Simulation summary

Crystal & Theory & Remark & Result \\
\hline
film of FeSi(100) on tetragonal GeO$_2$(100) & r²SCAN+rVV10 & - & work of separation (WoS) 1.70 J m⁻²; shortest interfacial contact distance 1.65 angstrom; dipole-induced potential shift at the interface -1.45 eV \\
film of ZrH$_2$(101) on As$_2$Se$_3$(010), lattice match 2 & r²SCAN+rVV10 & this method failed a lab check: work of separation & work of separation (WoS) 1.02 J m⁻² \\
film of δ-NbN(100) on TaB$_2$(0001), lattice match 3 & r²SCAN+rVV10 & - & work of separation (WoS) 3.47 J m⁻²; shortest interfacial contact distance 2.14 angstrom; contact potential -1.72 eV \\
film of Ta(110) on NiAs(10-10) & r²SCAN+rVV10 & - & work of separation (WoS) 3.47 J m⁻²; shortest interfacial contact distance 2.55 angstrom; contact potential -0.225 eV \\
film of KCl(110) on YPO$_4$(100) & r²SCAN+rVV10 & - & work of separation (WoS) 0.771 J m⁻²; shortest interfacial contact distance 2.43 angstrom; dipole-induced potential shift at the interface -1.82 eV \\
film of Na(110) on PtCoO$_2$(01-12) & r²SCAN+rVV10 & - & work of separation (WoS) 1.48 J m⁻²; shortest interfacial contact distance 2.23 angstrom; contact potential -2.21 eV \\
film of CaF$_2$(111) on CsN$_3$(100) & r²SCAN+rVV10 & - & work of separation (WoS) 0.341 J m⁻²; shortest interfacial contact distance 2.55 angstrom; dipole-induced potential shift at the interface 0.547 eV \\
film of InAs(110) on TiO$_2$(110) (P4$_2$/mnm) & r²SCAN+rVV10 & - & work of separation (WoS) 0.235 J m⁻²; shortest interfacial contact distance 1.80 angstrom; dipole-induced potential shift at the interface -1.05 eV \\